Calculated properties

At the r2SCAN+U level, CaFe2Si4O12 (C2) shows a r.m.s. amplitude of vibration of calcium parallel to the a axis at 298 K of 0.107 Å, a b-axis RMS displacement of Ca at 298 K of 0.072 Å, a u_rms of Ca along c at 298 K of 0.083 Å, a r.m.s. amplitude of vibration of iron parallel to the a axis at 298 K of 0.068 Å, a b-axis RMS displacement of Fe at 298 K of 0.068 Å and a u_rms of Fe along c at 298 K of 0.067 Å.
According to r2SCAN, triclinic Na₄TiO₄ (P1̄) has a r.m.s. amplitude of vibration of sodium parallel to the a axis at 298 K of 0.112 Å, a b-axis RMS displacement of Na at 298 K of 0.110 Å, a u_rms of Na along c at 298 K of 0.114 Å, a r.m.s. amplitude of vibration of titanium parallel to the a axis at 298 K of 0.077 Å, a b-axis RMS displacement of Ti at 298 K of 0.076 Å and a u_rms of Ti along c at 298 K of 0.083 Å.
According to r2SCAN, tetragonal BaLa₂Sc₂O₇ (P4₂/mnm) has a u_rms of Ba along c at 298 K of 0.081 Å, an rms vibrational amplitude of barium in a direction perpendicular to c at 298 K of 0.087 Å, a u_rms of La along c at 298 K of 0.062 Å, an rms vibrational amplitude of lanthanum in a direction perpendicular to c at 298 K of 0.072 Å, a u_rms of Sc along c at 298 K of 0.072 Å and an rms vibrational amplitude of scandium in a direction perpendicular to c at 298 K of 0.059 Å.
At the r2SCAN level, monoclinic Sr₆Ga₂RuO₁₂ (C2/m) shows a r.m.s. amplitude of vibration of strontium parallel to the a axis at 298 K of 0.086 Å, a b-axis RMS displacement of Sr at 298 K of 0.087 Å, a u_rms of Sr along c at 298 K of 0.071 Å, a r.m.s. amplitude of vibration of gallium parallel to the a axis at 298 K of 0.060 Å, a b-axis RMS displacement of Ga at 298 K of 0.061 Å and a u_rms of Ga along c at 298 K of 0.066 Å.
According to r2SCAN, tetragonal Ba₂Mn₃As₂O₂ (I4/mmm) has a u_rms of O along c at 298 K of 0.113 Å and an rms vibrational amplitude of oxygen in a direction perpendicular to c at 298 K of 0.092 Å.
According to r2SCAN+rVV10, monoclinic Tl₂MnHf₂Se₆ (C2/m) has a r.m.s. amplitude of vibration of thallium parallel to the a axis at 298 K of 0.160 Å, a b-axis RMS displacement of Tl at 298 K of 0.165 Å, a u_rms of Tl along c at 298 K of 0.147 Å, a r.m.s. amplitude of vibration of manganese parallel to the a axis at 298 K of 0.123 Å, a b-axis RMS displacement of Mn at 298 K of 0.117 Å and a u_rms of Mn along c at 298 K of 0.145 Å.
According to r2SCAN, orthorhombic Ti₆Ge₅ (Ibam) has a r.m.s. amplitude of vibration of titanium parallel to the a axis at 298 K of 0.069 Å, a b-axis RMS displacement of Ti at 298 K of 0.071 Å, a u_rms of Ti along c at 298 K of 0.074 Å, a r.m.s. amplitude of vibration of germanium parallel to the a axis at 298 K of 0.066 Å, a b-axis RMS displacement of Ge at 298 K of 0.069 Å and a u_rms of Ge along c at 298 K of 0.077 Å.
At the r2SCAN level, monoclinic CoCr₂Se₄ (C2/m) shows a r.m.s. amplitude of vibration of selenium parallel to the a axis at 298 K of 0.084 Å, a b-axis RMS displacement of Se at 298 K of 0.079 Å and a u_rms of Se along c at 298 K of 0.077 Å.
According to r2SCAN, orthorhombic TiIrSi (Pnma) has a r.m.s. amplitude of vibration of titanium parallel to the a axis at 298 K of 0.067 Å, a b-axis RMS displacement of Ti at 298 K of 0.085 Å, a u_rms of Ti along c at 298 K of 0.067 Å, a r.m.s. amplitude of vibration of iridium parallel to the a axis at 298 K of 0.060 Å, a b-axis RMS displacement of Ir at 298 K of 0.056 Å and a u_rms of Ir along c at 298 K of 0.059 Å.
At the r2SCAN level, orthorhombic Nd₃SbO₇ (Cmcm) shows a r.m.s. amplitude of vibration of neodymium parallel to the a axis at 298 K of 0.100 Å, a b-axis RMS displacement of Nd at 298 K of 0.068 Å, a u_rms of Nd along c at 298 K of 0.065 Å, a r.m.s. amplitude of vibration of antimony parallel to the a axis at 298 K of 0.056 Å, a b-axis RMS displacement of Sb at 298 K of 0.052 Å and a u_rms of Sb along c at 298 K of 0.050 Å.
According to r2SCAN, orthorhombic CuTa₂O₆ has a r.m.s. amplitude of vibration of copper parallel to the a axis at 298 K of 0.068 Å, a b-axis RMS displacement of Cu at 298 K of 0.067 Å, a u_rms of Cu along c at 298 K of 0.073 Å, a r.m.s. amplitude of vibration of tantalum parallel to the a axis at 298 K of 0.064 Å, a b-axis RMS displacement of Ta at 298 K of 0.063 Å and a u_rms of Ta along c at 298 K of 0.065 Å.
At the r2SCAN level, tetragonal ZrCo₂Si₂ (I4/mmm) shows a u_rms of Zr along c at 298 K of 0.068 Å, an rms vibrational amplitude of zirconium in a direction perpendicular to c at 298 K of 0.062 Å, a u_rms of Co along c at 298 K of 0.063 Å, an rms vibrational amplitude of cobalt in a direction perpendicular to c at 298 K of 0.054 Å, a u_rms of Si along c at 298 K of 0.059 Å and an rms vibrational amplitude of silicon in a direction perpendicular to c at 298 K of 0.061 Å.